Simulation summary

At the PBEsol on rescaled r²SCAN geometries level, a free-standing 0.72 nm thick (100) film of NiAl [Pm-3m] (5 atomic layers, both faces Al-terminated, 300 K, current along [011]) (remark: not checked against measurements; a slightly lower magnetic state may exist) shows a ballistic Landauer conductance per unit width at μ − E_F = -0.2 eV of 9.35 G₀/nm, a ballistic Landauer conductance per unit width at μ − E_F = -0.1 eV of 10.4 G₀/nm, a ballistic Landauer conductance per unit width at μ − E_F = +0.1 eV of 12.6 G₀/nm and a ballistic Landauer conductance per unit width at μ − E_F = +0.2 eV of 12.8 G₀/nm.